{"formula": "hydroxylated anatase TiO2(001) with 4.7×10¹⁴ cm⁻² terminal OH groups", "case": "reaction O-TiBr3* + H2O → O-TiBr2(OH)* + HBr (co-reactant's ligand exchange; following O-H* + TiBr4 → O-TiBr3* + HBr; the grafted Ti is bonded to one O and one OH of the surface), 1.28 nm² simulation cell", "xc": "r²SCAN+rVV10", "d_Ti-O (new bond, final state) [angstrom]": 1.77}